{"formula": "monoclinic GaTe", "sg": "C2/m", "xc": "r²SCAN+D3", "remark": "the highest polar mode's", "transverse optical phonon frequency at the Γ point [cm-1]": 277}